Calculated properties

beta-GaAlO3 (space group C2/m) by PBE → mean electron mass 0.31 electron masses
HfGeSi4N8 (space group Pm), +2.4% biaxial strain in the (001) plane by PBE → mean electron mass 0.76 electron masses
CaMnC2O6 (space group R-3) by r2SCAN → mean electron mass 1.54 electron masses
indium gallium aluminum antimonide (In2GaAl2Sb5) (space group Cm), (001) plane strained biaxially by -3% by r2SCAN → mean electron mass 0.15 electron masses